Zn(OH)2·H2O [Cc] was studied in HSE, where its computed band-gap energy equals 5.42 eV.
Within HSE, Ga2Al3SI9 [P1] is found to have a computed band-gap energy of 4.15 eV.